compound & case & functional & remark & NQCC C_Q for ¹⁷O [MHz] \\
\hline
amorphous InZnO_x (In/Zn = 1/1) & O atom (bonded to 4 Zn at 1.92 to 1.99 Å), defect-free, melt-quenched sample 4 & LAK on r2SCAN geometries & such values missed their lab check; a learned potential made the glass & -1.09 \\
a-InGaZnO (In:Ga:Zn = 3:1:2) & O atom (bonded to 4 In at 2.11 to 2.28 Å), defect-free, melt-quenched sample 5 & LAK on r2SCAN geometries & such values missed their lab check; a learned potential made the glass & 0.62 \\
a-InGaZnO (In:Ga:Zn = 1:3:2) & O atom (bonded to 2 Ga and 1 Zn; 3.36 Å from the defect) at interstitial H (charge +1; as a hydroxyl; nearest metals Zn at 2.2 Å, Zn at 2.4 Å, Ga at 2.4 Å, Zn at 2.5 Å and Zn at 2.5 Å) & LAK on r2SCAN geometries & such values missed their lab check; a learned potential made the glass & 4.19 \\
melt-quenched amorphous InGaZnO$_4$ (quench rate 270 K/ps) & O atom (bonded to 2 In, 1 Ga and 1 Zn at 1.87 to 2.30 Å), defect-free, melt-quenched sample 4 & r2SCAN with semicore states & such values missed their lab check; a learned potential made the glass; the sign means little, as η is near 1 & -1.08 \\